{"compound": "InIrSe3", "space_group": "No. 5", "method": "r2SCAN+rVV10", "shortest Ir–Se bond length [Å]": 2.45, "shortest In–Se bond length [Å]": 2.69}
{"compound": "Nb8Rh", "space_group": "No. 139", "method": "r²SCAN", "formation enthalpy [eV/atom]": -0.2}
{"compound": "Na2MgSn2S6", "space_group": "No. 12", "method": "r²SCAN", "Sn 5s orbital occupancy per atom": 1.1, "barycentre of the filled part of the Sn 5s band referenced to the valence band edge Ev [eV]": -7.43, "Sn 5p orbital occupancy per atom": 2.0, "S 3p orbital occupancy per atom": 4.9, "barycentre of the filled part of the S 3p band referenced to the valence band edge Ev [eV]": -1.63}
{"compound": "CaAu8Al4", "space_group": "No. 139", "method": "r²SCAN", "modulus of rigidity [GPa]": 30.0, "elastic modulus (E) [GPa]": 82.6, "Poisson's ratio ν": 0.38, "volumetric mass density [g/cc]": 12.4, "bulk modulus B [GPa]": 111, "universal elastic anisotropy index": 1.1}